monoclinic ordered CaHf$_{0.5}$Zr$_{0.5}$O$_{3}$ in P2$_{1}$/c by r2SCAN → average QTAIM charge of Ca 1.60 e, average QTAIM charge of Hf 2.69 e, average QTAIM charge of Zr 2.65 e, average QTAIM charge of O -1.42 e
AgInCl4 in P-42c by r²SCAN+rVV10 → average QTAIM charge of Ag 0.59 e, average QTAIM charge of In 1.67 e, average QTAIM charge of Cl -0.57 e
tetragonal Ba$_{5}$Pd$_{2}$Au in I4/mcm by r2SCAN → average QTAIM charge of Ba 0.96 e, average QTAIM charge of Pd -1.48 e, average QTAIM charge of Au -1.84 e
cubic ordered Rb$_{0.25}$Na$_{0.75}$CaCl$_{3}$ in Im-3 by r²SCAN+rVV10 → average QTAIM charge of Rb 0.88 e, average QTAIM charge of Na 0.90 e, average QTAIM charge of Ca 1.60 e, average QTAIM charge of Cl -0.83 e
Ca2Mg2Zn15 in R-3m by r2SCAN → average QTAIM charge of Ca 1.35 e, average QTAIM charge of Mg 1.48 e, average QTAIM charge of Zn -0.37 e
trigonal NaMg$_{2}$CoH$_{8}$ in P-3m1 by r2SCAN → average QTAIM charge of Na 0.89 e, average QTAIM charge of Mg 1.68 e, average QTAIM charge of Co 0.11 e, average QTAIM charge of H -0.55 e
tetragonal CeNbO$_{4}$ by r²SCAN+U → average QTAIM charge of Ce 2.24 e, average QTAIM charge of Nb 2.76 e, average QTAIM charge of O -1.25 e
La4NiPd3 in Pmm2 by r2SCAN → average QTAIM charge of La 1.32 e, average QTAIM charge of Ni -1.17 e, average QTAIM charge of Pd -1.37 e
triclinic C$_{12}$H$_{8}$I$_{4}$N$_{2}$O$_{2}$Ru in P-1 by r²SCAN+rVV10 → average QTAIM charge of N -1.31 e, average QTAIM charge of H 0.09 e, average QTAIM charge of Ru 0.97 e, average QTAIM charge of C 0.34 e, average QTAIM charge of O -1.19 e, average QTAIM charge of I -0.20 e
cubic TiIrPdCu in F-43m by r2SCAN → average QTAIM charge of Ti 1.60 e, average QTAIM charge of Ir -1.15 e, average QTAIM charge of Pd -0.57 e, average QTAIM charge of Cu 0.13 e
rhombohedral ZnSn(SO$_{4}$)$_{3}$ in R3c by r2SCAN → average QTAIM charge of Zn 1.56 e, average QTAIM charge of Sn 2.79 e, average QTAIM charge of S 4.14 e, average QTAIM charge of O -1.40 e
cubic Dy$_{3}$AlC in Pm-3m by r2SCAN → average QTAIM charge of Dy 1.44 e, average QTAIM charge of Al -2.11 e, average QTAIM charge of C -2.22 e
cubic MgPtGe in F-43m by r2SCAN → average QTAIM charge of Mg 1.61 e, average QTAIM charge of Pt -1.75 e, average QTAIM charge of Ge 0.13 e
triclinic Na$_{4}$NiPoO$_{6}$ in P-1 by r²SCAN+U → average QTAIM charge of Na 0.87 e, average QTAIM charge of Ni 1.30 e, average QTAIM charge of Po 2.89 e, average QTAIM charge of O -1.27 e
tetragonal ZrNb$_{2}$Pd$_{9}$ in I4/mmm by r2SCAN → average QTAIM charge of Zr 1.79 e, average QTAIM charge of Nb 1.50 e, average QTAIM charge of Pd -0.53 e
tetragonal RhPt$_{9}$Ga$_{2}$ in P4/mmm by r2SCAN → average QTAIM charge of Rh 0.31 e, average QTAIM charge of Pt -0.26 e, average QTAIM charge of Ga 1.01 e
MnPdAuZn in I-4m2 by r2SCAN → average QTAIM charge of Mn 0.96 e, average QTAIM charge of Pd -0.57 e, average QTAIM charge of Au -0.88 e, average QTAIM charge of Zn 0.49 e
orthorhombic AgNb$_{14}$O$_{36}$ in Immm by r2SCAN → average QTAIM charge of Ag 0.94 e, average QTAIM charge of Nb 2.88 e, average QTAIM charge of O -1.15 e
triclinic K$_{4}$(H$_{3}$AsO$_{4}$)(HSO$_{4}$)$_{2}$(SO$_{4}$) in P-1 by r2SCAN → average QTAIM charge of K 0.90 e, average QTAIM charge of H 0.66 e, average QTAIM charge of As 2.85 e, average QTAIM charge of S 4.05 e, average QTAIM charge of O -1.37 e
cubic MnRuIrGe in F-43m by r2SCAN → average QTAIM charge of Mn 0.90 e, average QTAIM charge of Ru -0.38 e, average QTAIM charge of Ir -0.99 e, average QTAIM charge of Ge 0.46 e
rhombohedral Y$_{2}$RhAl$_{3}$ in R-3m by r2SCAN → average QTAIM charge of Y 1.48 e, average QTAIM charge of Rh -2.50 e, average QTAIM charge of Al -0.15 e
Cu2AlTe3 in Cc by r²SCAN+rVV10 → average QTAIM charge of Cu 0.22 e, average QTAIM charge of Al 1.95 e, average QTAIM charge of Te -0.80 e
orthorhombic LaGe in Cmcm by r2SCAN → average QTAIM charge of La 1.27 e, average QTAIM charge of Ge -1.27 e
rhombohedral CaNiCuGa in R3m by r2SCAN → average QTAIM charge of Ca 1.39 e, average QTAIM charge of Ni -0.70 e, average QTAIM charge of Cu -0.51 e, average QTAIM charge of Ga -0.19 e
orthorhombic In$_{2}$SiF$_{6}$ in Fmmm by r²SCAN+rVV10 → average QTAIM charge of In 0.92 e, average QTAIM charge of Si 3.41 e, average QTAIM charge of F -0.88 e
orthorhombic BaSn$_{3}$S$_{4}$ in Cmcm by r²SCAN+rVV10 → average QTAIM charge of Ba 1.50 e, average QTAIM charge of Sn 1.00 e, average QTAIM charge of S -1.12 e
Sr2Zn3In in Fmmm by r2SCAN → average QTAIM charge of Sr 1.36 e, average QTAIM charge of Zn -0.60 e, average QTAIM charge of In -0.92 e
cubic Er$_{5}$Mg$_{24}$ in I-43m by r2SCAN → average QTAIM charge of Er 0.82 e
orthorhombic YbPtIn$_{2}$ in Cmcm by r2SCAN → average QTAIM charge of Yb 1.41 e, average QTAIM charge of Pt -1.60 e, average QTAIM charge of In 0.10 e
orthorhombic Fe$_{5}$Pd$_{6}$Au in Immm by r2SCAN → average QTAIM charge of Fe 0.65 e, average QTAIM charge of Pd -0.46 e, average QTAIM charge of Au -0.48 e
La3Zn2Al4 in C2/m by r2SCAN → average QTAIM charge of La 1.32 e, average QTAIM charge of Zn -1.08 e, average QTAIM charge of Al -0.45 e
orthorhombic Co$_{6}$Ga$_{5}$Al in Cmmm by r2SCAN → average QTAIM charge of Co -0.58 e, average QTAIM charge of Ga 0.29 e, average QTAIM charge of Al 1.99 e